Within DFT (r2SCAN), Ge3SiC4 (space group Pm) is found to have a density of states within about 0.4 eV of the Fermi energy of 0.219 states/eV per atom. Within DFT (PBEsol), the Hf_Nb defect (site 1 of 2) in Co₁₂Nb₂TaW (space group #156) (substituted fraction x = 1/6) is found to have a density of states within about 0.4 eV of the Fermi energy of 1.026 states/eV per atom.